Simulation summary

Crystal	Case	Functional	Remark	Result
methylated amorphous SiO2 (a model of SiOCH), with 2.8 Si-CH3 and 1.4 OH per nm²	reaction Co(CO)3(NO) → Co(CO)2(NO)* + CO at a full inhibitor layer of (dimethylamino)trimethylsilane (bound by SiMe3(NMe2) + H* → SiC3H9* + C2H7N; 0.7 per nm²), 1.45 nm² cell, gas at 10 Pa	transition-state theory on rev-vdW-DF2//r²SCAN+rVV10	not checked against measurements; from a constrained structure, not a true saddle; one patch of a glass that a learned potential made; the slab may have a lower form; with estimated vibrations	Arrhenius activation energy of the reaction from the adsorbed state (250 °C) 1.44 eV; log10 of the rate constant of the reaction from the adsorbed state in s⁻¹ (250 °C) -0.6; log10 of the reverse rate constant in s⁻¹ (250 °C) 11.8; log10 of the reaction probability per collision (250 °C) -14.5
bare Cu(111) surface	reaction [C4H9S]* + Si(NCO)4 → NCO* + [C4H9S]Si(NCO)3 at a full inhibitor layer of butanethiol (bound by BuSH → C4H9S* + ½ H2; 6.1 per nm²), less one molecule per cell,, 1.48 nm² slab cell, gas phase at 10 Pa	transition-state theory on optB88-vdW//r²SCAN+rVV10	not checked against measurements; with estimated vibrations	Arrhenius activation energy of the reaction from the adsorbed state (250 °C) 2.09 eV; log10 of the rate constant of the reaction from the adsorbed state in s⁻¹ (250 °C) -8.4; log10 of the reverse rate constant in s⁻¹ (250 °C) 0.1; Arrhenius activation energy of desorption of the gaseous product (250 °C) 1.13 eV; log10 of the rate constant of desorption of the gaseous product in s⁻¹ (250 °C) 9.1; log10 of the reaction probability per collision (250 °C) -18.1